We ran r2SCAN meta-GGA on Na on Zr's site in amorphous ZrB2 (mean over sites) (remark: a learned potential made the glass) and found that its Bader charge of Na is 0.78 e, its Bader volume of Na is 7.1 Å³, its magnetic moment of Na is 0 μB and its distance from Na to its nearest atom is 2.46 Å.
When substitutional Na on the Ni site in amorphous Ni50Ta50 (mean over sites) is calculated with r2SCAN meta-GGA (remark: a learned potential made the glass), the Bader charge of Na is 0.70 e, the Bader volume of Na is 6.5 Å³, the magnetic moment of Na is 0 μB and the distance from Na to its nearest atom is 2.43 Å.